Computed values

r2SCAN ΔSCF on r2SCAN+rVV10 geometries predicts that a surface O atom (bonded to H, and to Cl of the adsorbate; donating an H bond to O; 1.2 Å above the adsorbate-free surface's top heavy atom) beside reacted Cl2 (split into Cl (on Zr) and ClHO (with OH from the slab, on Zr)) on hydroxylated m-ZrO2(-111) slab with 4.5 bridge-bonded OH per nm² of surface (coverage 0.75 per nm²) (remark: its lab check passed, but had no case like this; other products may be lower) has an initial-state contribution to the O 1s core-level shift relative to the substrate peak of 1.99 eV.
r2SCAN ΔSCF on r2SCAN+rVV10 geometries predicts that a surface O atom (bonded to 3 La, and to Hf of the adsorbate; 0.9 Å below the adsorbate-free surface's top heavy atom) beside the adsorbed product of the step O-H* + HfCl4 → O-HfCl3* + HCl on hexagonal La2O3(0001) hydroxylated to 10.0 OH groups/nm² (coverage 0.83 per nm²) (remark: its lab check passed, but had no case like this; one of several forms of this termination; the surface is metastable, as it has a lower form; the substrate's O line converged slowly; the product may have lower forms) has an initial-state contribution to the O 1s core-level shift relative to the substrate peak of 0.66 eV.
r2SCAN ΔSCF gives P replacing Si next to an O interstitial (P_Si–O_i) in low quartz (silica) (charge +1, atom: O with 1 O at 1.47 Å and 1 P at 1.58 Å, part of the defect) (remark: such values missed their lab check) an initial-state contribution to the O 1s core-level shift relative to the perfect crystal of 3.91 eV.
r2SCAN ΔSCF on r2SCAN+rVV10 geometries predicts that an O atom (bonded to C and Ti; one of 2 alike) of intact adsorbed Ti(OMe)4 on bare Si(100), with buckled dimers (p(2×2)) (coverage 0.85 per nm²) (remark: not checked against measurements) has an initial-state part of the O 1s shift (relative to O bonded to C and Ti in gaseous Ti(OMe)4) of 1.93 eV.
PBEsol ΔSCF on HSE06 geometries predicts that an O atom (bonded to 3 Hf at 2.03 to 2.24 Å; 1.8 Å from the defect's centre; 2.5 Å into the amorphous HfO2 from the interface) at an O vacancy (charge +1; spin moment 1 μB; 4.1 Å into the amorphous HfO2 from the interface) in a stack of amorphous HfO2 film on amorphous Al2O3 (remark: atoms' shifts narrowly missed their lab check; one small model of the interface; includes a wider rearrangement of the stack) has an O 1s ΔBE (initial-state part, ref. mean BE inside a-HfO2 without the defect) of 0.66 eV and an O 1s binding energy shift arising from final-state effects, relative to the average line inside the amorphous HfO2 in the absence of the defect of -0.05 eV.
r2SCAN ΔSCF on r2SCAN+rVV10 geometries predicts that an O atom (bonded to Ru; one of 2 alike) of intact adsorbed RuO4 on hydroxylated monoclinic HfO2(-111) surface (2.3 terminal OH/nm², 2.3 bridging OH/nm²) (coverage 0.76 per nm²) (remark: not checked against measurements) has an initial-state part of BE(O 1s) − BE(1s of Ru-bonded O in RuO4 gas) of -0.70 eV.
r2SCAN ΔSCF predicts that a Hf vacancy (V_Hf) in zircon-type hafnium silicate (charge -2, atom: O with 1 O at 1.49 Å and 1 Si at 1.70 Å, 1.9 Å from the defect) (remark: such values missed their lab check) has an initial-state contribution to the O 1s core-level shift relative to the perfect crystal of 1.56 eV.
PBEsol ΔSCF on HSE06 geometries predicts that an O atom (bonded to 2 Si at 1.62 to 1.64 Å with an angle of 131°; 3.9 Å from the defect's centre; 1.7 Å into the Si from the interface) at a regular Si-Si bond with added H (charge 0; spin moment 1 μB; 0.5 Å into the Si from the interface) in a stack of SiO2/Si(001) (model 3) (remark: atoms' shifts narrowly missed their lab check; one small model of the interface; the passivant doesn't stay bonded at the defect; the named bond stays whole, and another breaks) has an initial-state contribution to the O 1s core-level shift relative to the same atom without the defect of 0.03 eV and a final-state contribution to the O 1s core-level shift relative to the same atom without the defect of -0.01 eV.
r2SCAN ΔSCF on r2SCAN+rVV10 geometries gives an O atom (bonded to C, and to Ga of the surface) of intact adsorbed acetic acid on clean (110)-oriented GaAs surface (coverage 0.74 per nm²) (remark: not checked against measurements) an initial-state part of BE(O 1s) − BE(1s of C-bonded O in AcOH gas) of 2.01 eV.
r2SCAN ΔSCF on r2SCAN+rVV10 geometries predicts that an O atom (in HO2; bonded to H and O, and to Zn of the surface) of reacted H2O2 (split into HO2 (on Zn) and H (on O)) on pristine am-InGaZnO4 surface (coverage 0.86 per nm²) (remark: its lab check passed, but had no case like this; one small patch, and a learned potential made the glass; other products may be lower) has an initial-state contribution to the O 1s core-level shift relative to the substrate peak of 2.76 eV.
r2SCAN ΔSCF on r2SCAN+rVV10 geometries predicts that an O atom (bonded to H and C; donating an H bond to O) of intact adsorbed acetylacetone (enol) on bare β-Si3N4(0001) (coverage 0.67 per nm²) (remark: not checked against measurements; the surface is metastable, as it has a lower form; at best metastable, as a reacted form is lower) has an initial-state part of the O 1s shift (relative to O bonded to H and C in gaseous Hacac) of 2.47 eV.
r2SCAN ΔSCF on r2SCAN+rVV10 geometries predicts that an O atom (bonded to C, and to Al of the surface) of intact adsorbed acetic acid on clean α-Al2O3(0001) surface (coverage 0.73 per nm²) (remark: not checked against measurements; at best metastable, as a reacted form is lower) has an initial-state part of BE(O 1s) − BE(1s of C-bonded O in AcOH gas) of 2.32 eV.